Simulation summary

Compound  Symmetry  Functional  Result
ordered InP0.75Sb0.25  P-43m  DFT-PBEsol  G_H 27.54 GPa; Hill Young's modulus E_H 71.42 GPa; C11 83.10 GPa; C12 46.22 GPa; C44 36.05 GPa; polycrystalline Poisson's ratio ν (Hill average) 0.297
alpha-Tl  -  DFT (r2SCAN)  average DOS within approximately ±0.2 eV of the Fermi level 0.408 states/eV per atom; average Fermi velocity 11.70 10⁵ m/s